Calculated properties

Calculations on Va_F^0 (site 4 of 5) in orthorhombic CaSr3HF7 in Amm2, #38 (24-atom cell) with PBEsol yield an average outward movement of the atoms coordinating the defect site of 0.007 Å and a largest displacement of a host atom of 0.075 Å.

Calculations on Va_S^0 (site 1 of 2) in monoclinic Hf2S2SeTe in Pm, #6 (24-atom cell) with rev-vdW-DF2 yield an average outward movement of the atoms coordinating the defect site of 0.366 Å and a largest displacement of a host atom of 0.374 Å.

Calculations on Va_Ga^0 (next to 2 As and 2 Bi) in monoclinic Ga3AsBi2 in Cm, #8 (30-atom cell) with PBEsol yield an average outward movement of the atoms coordinating the defect site of -0.312 Å and a largest displacement of a host atom of 0.476 Å.

Calculations on a neutral Mg-on-Zn antisite in MgZnO2 in R-3m (32-atom cell) with PBE yield an average outward movement of the atoms coordinating the defect site of -0.027 Å and a largest displacement of a host atom of 0.030 Å.

Calculations on a neutral O vacancy (site 8 of 9) in LaYO3 in P3m1 (45-atom cell) with PBEsol yield an average outward movement of the atoms coordinating the defect site of 0.016 Å and a largest displacement of a host atom of 0.206 Å.

With PBE, we obtain for a neutral Ti vacancy in HfTiN in Pmn21 (24-atom cell) an average outward movement of the atoms coordinating the defect site of 0.059 Å and a largest displacement of a host atom of 0.142 Å.

With PBE, we obtain for Va_Cd^0 in cubic Cd4Se3S in P-43m, #215 (32-atom cell) an average outward movement of the atoms coordinating the defect site of -0.143 Å and a largest displacement of a host atom of 0.187 Å.

Calculations on Va_C^0 in triclinic Ge5C in P-1, #2 (24-atom cell) with PBE yield an average outward movement of the atoms coordinating the defect site of -0.168 Å and a largest displacement of a host atom of 0.711 Å.